Calculated properties

Ba8NiAgAu2 in P2/m by DFT (r2SCAN) (remark: metallic, and in good metals electrons carry most of the heat) -> B/G ratio 2.36, P-wave velocity V_P 2.30 km/s, transverse sound velocity 1.19 km/s, average sound velocity 1.34 km/s, T_Debye 109 K, κ_L,min 0.20 W/mK